{"compound": "O3PbZn", "space_group": "R32, rhombohedral", "system": "57% unlike-species pairs, R32 ordering", "method": "hybrid DFT (HSE06)", "energy relative to the R3c ordering [meV per atom]": 8.644}